compound	space group	theory	result
monoclinic RbK2InBr4	P2/m	r²SCAN+rVV10	closest K–Br contact distance 3.25 angstrom; closest In–Br contact distance 3.33 angstrom; closest Rb–Br contact distance 3.37 angstrom
orthorhombic Li3AtCl2	Imm2	r²SCAN	closest Li–Cl contact distance 2.37 angstrom; closest Li–At contact distance 2.84 angstrom